Compound & Space group & Case & Method & avg. NN distance r$_{NN}$ [Å] & Distance between the top and bottom atomic planes of the slab [Å] & Shortest interatomic distance [Å] \\
\hline
Zn$_{2}$PI & R3m, #160 & (11-20) face, 6.0 Å thick film & PBEsol & 2.350 & 4.456 & 2.230 \\
TaSiC$_{2}$ & R3m, #160 & (11-20) face, 4.8 Å thick film & PBEsol & 1.886 & 3.364 & 1.811 \\
Ga$_{3}$Co & P4$_{2}$/mnm, #136 & (100) face, 15.7 Å thick film & PBE & 2.377 & 14.65 & 2.309 \\
MgZnO2 & R-3m & (11-20) surface, 6.0 Å film & r2SCAN & 1.990 & 4.458 & 1.970 \\